hybrid DFT (HSE06) run on ZrSrGe₂O₇ in C2, no. 5 finished: calculated direct band gap = 5.81 eV, calculated fundamental gap including spin–orbit effects = 5.81 eV